Computed values

1. pristine Ir(111), surface Ir atom (bonded to 9 Ir, and to Cl of the adsorbate; level with the adsorbate-free surface's top heavy atom; one of 5 alike) beside the adsorbed product of the step WCl5 → WCl4* + Cl*, coverage 0.98 per nm²: r2SCAN+rVV10 (remark: the product may have lower forms) minimum bond distance r_min(Ir–Ir) 2.64 Å, d_max(Ir–Ir) 2.79 Å, Ir(surface)-Cl(adsorbate) bond distance 2.43 Å